formula & space group & case & functional & remark & highest zone-center phonon [cm⁻¹] \\
\hline
CuSi & Immm & - & hybrid DFT (HSE06) & without LO-TO splitting & 427 \\
Fe$_{2}$Co & P-3m1 & biaxially strained by -1.5% in the (0001) plane & EAM (force field) & without LO-TO splitting & 310 \\
CuGaAl2 & Cmcm & - & DFT-PBEsol & without LO-TO splitting & 325 \\
KAgSe & Cmcm & - & DFT-PBEsol & without LO-TO splitting & 251 \\
Hg2SSe & R3m & - & DFT (r2SCAN) & without LO-TO splitting & 241 \\
Co2Cu2Al & I4/mmm & - & DFT-PBEsol & without LO-TO splitting & 331 \\
Ba$_{4}$SrAu$_{2}$S$_{7}$O & Cm & under biaxial strain of +3% in the (100) plane, other dimensions fixed & DFT-PBEsol & without LO-TO splitting & 482 \\
TiNbC$_{2}$ & Pmm2 & - & DFT (r2SCAN) & without LO-TO splitting & 579 \\
LaBiO$_{2}$Se & P2$_{1}$/m & under uniaxial strain of +1.5% in the [001] direction & DFT (r2SCAN) & without LO-TO splitting & 426 \\
In$_{4}$AsPSb$_{2}$ & I-4 & under uniaxial strain of +2% in the [001] direction & DFT-PBEsol & without LO-TO splitting & 297 \\
Ni2CuAl3 & Cmmm & - & DFT (r2SCAN) & without LO-TO splitting & 350 \\
CaMgRh$_{2}$C$_{2}$ & Fmmm & cell parameters taken from CaMgRh$_{2}$N$_{2}$ & SevenNet-l3i5 (machine-learned potential) & without LO-TO splitting & 969 \\